PET-OMat-S (machine-learned potential) predicts that Y2AsN (space group P4/mmm) has a frequency of the highest optical mode at Γ in the computed cell of 281.3 cm⁻¹.

LDA predicts that the La-Rh compound La2Rh (space group R-3m) ((0001) biaxial strain, ε = -2.4%) (remark: doubtful: it relaxed to a cell whose proportions differ from the given one's by over 8%) has a density of states N(E) averaged over approximately E_F ± 0.2 eV of 1.012 states/eV per atom, an average Fermi velocity of 3.943 10⁵ m/s, an elastic strain energy of 5.759 meV atom⁻¹ and a half-trace of the in-plane stress tensor (compression negative) of -1.227 GPa.

r²SCAN predicts that RhNiP (rhodium nickel phosphide) (space group F-43m) (lattice parameters set to CuNiP values) has an average distance from each atom to its closest neighbor of 2.302 angstrom and an average nearest-neighbor distance at the 4-coordinate Rh site of 2.302 angstrom.

r²SCAN gives the Zr-Pt-Pb-Sn compound Zr2Pt2PbSn (space group R3m) an a of 4.538 angstrom, a unit cell dimension c of 22.27 angstrom, a crystallographic density D_x of 11.27 g/cc, an average distance from each atom to its closest neighbor of 2.756 angstrom and an avg. distance from Pb to its 4 NNs of 2.804 angstrom.

r2SCAN+D3(BJ) predicts that ScGeTe3 (space group P-31m) has a theoretical bandgap of 0.6 eV.

PET-OMat-S (machine-learned potential) predicts that CaZn3S2Se2 (space group Amm2) has a lowest zone-center optical phonon frequency (negative if imaginary) of -48.00 cm⁻¹.

PBEsol gives BaBrI (space group P4/nmm) a mean high-frequency relative permittivity of 4.221, a zero-frequency electronic refractive index (directional average) of 2.054 and a Δn (n_e − n_o) of 0.020.

PET-OMat-S (machine-learned potential) gives ordered AlAs0.5P0.5 (space group C222) a lowest zone-center optical phonon frequency (negative if imaginary) of 97.66 cm⁻¹, a directionally averaged lattice thermal conductivity κ_L at 300 K of 35.23 W/mK and a directionally averaged lattice thermal conductivity at 300 K without isotope scattering of 35.23 W/mK.